Calculated properties

1. LiSb3O8 (space group P21/c), Pd_Li defect, sublattice concentration 1/4: SevenNet-0 (machine-learned potential) substitution energy E_sub 4.2 eV
2. Hf3Zn3N (space group Fd-3m), S substituting for N, 1 in 4: HSE06 substitution energy E_sub 1.2 eV
3. naquite (FeSi), Ni_Si defect, sublattice concentration 1/16: optPBE-vdW (remark: doubtful) substitution energy E_sub 1.8 eV
4. Mg3HgZn2Te6 (space group P3m1), Tl_Hg defect, sublattice concentration 1/4: mBEEF (remark: doubtful: it includes the strain energy of another functional's geometry) substitution energy E_sub 0.7 eV